Calculated properties

compound, system, method, remark, molecular adsorption energy (negative if bound) [eV]
amorphous SiO2 with 4.1 OH per nm², "(cyclopentadienyl)tris(dimethylamido)hafnium adsorbed on a full inhibitor layer of bis(dimethylamino)dimethylsilane (bound by SiMe2(NMe2)2 + H* → SiC4H12N* + C2H7N; 2.1 per nm²), less one molecule per cell,, 1.45 nm² cell", rev-vdW-DF2//r2SCAN+rVV10, not checked against measurements; one patch of a glass that a learned potential made; the reference layer relaxed to a lower form; the slab has a lower form, -0.81
bare Ru(0001), "TiI4 adsorbed, 1.01 nm² cell", optB88-vdW//r2SCAN+rVV10, not checked against measurements, -4.67
amorphous Si3N4 with 4.3 NH2 and 4.3 NH per nm², "acetylacetone (enol) adsorbed, 1.16 nm² cell", ωB97M-V//r2SCAN+rVV10, not checked against measurements; one patch of a glass that a learned potential made; the slab has a lower form, -0.76